First-principles data

BLYP gives CsRbK2ZnAs2 (space group R3m) an average electron effective mass of 0.26 m0.
hybrid DFT (HSE06) gives rhombohedral Al5 P1 Sb4 (space group R3m) (at a pressure of 1.5 GPa) a theoretical band gap E$_{g}$ of 1.0 eV.
DFT (r2SCAN) gives monoclinic Ga1 In2 N4 Sc1 (space group Cm) ((100) biaxial strain, ε = -1%) an average volume per atom of 11 A^3/atom.
vdW-DF2 gives rhombohedral Cu1 Ga1 La1 Pd1 (space group R3m) a theoretical band gap E$_{g}$ of 0.0 eV.
BEEF-vdW gives monoclinic C3 Ga2 Sc1 Zr6 (space group C2/m) a formation energy per atom of -0.6 eV per atom.
r²SCANh+SOC predicts that CuHg2AlTe4 (space group I-42m) has a theoretical minimum direct energy gap of 0.791 eV.
LC-ωPBE predicts that KAlMo2O8 (space group P-3m1) has a theoretical minimum direct energy gap of 11.32 eV.
DFT (PBEsol) predicts that cubic Co1 Pt1 Si1 (space group F$\bar{4}$3m) (keeping the IrPtSi lattice) (remark: without LO-TO splitting) has a highest Γ-point phonon frequency of 323 cm^-1.
MACE-MPA-0 (machine-learned potential) gives hexagonal Cu1 La2 Li1 Si2 (space group P$\bar{6}$m2) a formation energy per atom of -0.6 eV per atom.
MACE-MPA-0 (machine-learned potential) gives hexagonal Fe2 Ga3 Ti3 (space group P$\bar{6}$2m) a lowest zone-center optical phonon frequency (negative if imaginary) of 100.5 cm^-1.
DFT (r2SCAN) gives rhombohedral Cs3 F4 Tl1 (space group R3m) ((0001) biaxial strain, ε = +2%) an E$_{strained}$ − E$_{unstrained}$ of 2.020 meV per atom and an average in-plane stress (σ$_{xx}$ + σ$_{yy}$)/2 (tensile > 0) of 0.603 GPa.
DFT (PBEsol) predicts that CuZnIn2 (space group P63/mmc) has a lowest zone-center optical phonon frequency (negative if imaginary) of -53.83 cm^-1.